Compound	Space group	Case	Method	Remark	Surface formation energy [J/m^2]
MgSnP2	Pna21	(110) surface	DFT (r2SCAN)	may be polar	0.78
In3GaN4	Pmn21	(010) surface	DFT (r2SCAN)	-	1.50
monoclinic Co2GeAs3 (100)	P21	-	DFT (r2SCAN)	-	1.09
tetragonal MgMnAl2 (001)	P4/nmm	-	DFT (r2SCAN)	-	0.82
orthorhombic Ti3Ru6AlSi2 (111)	Fddd	-	DFT (r2SCAN)	-	2.97
Tl3TaS4	I-43m	(310) surface	DFT (r2SCAN)	perhaps lowered by a distortion	0.23
orthorhombic LaPrNi8Ru2 (101)	Pmma	-	DFT (r2SCAN)	-	1.95
monoclinic AlPa2TaN6 (112)	P21/c	-	DFT (r2SCAN)	-	1.63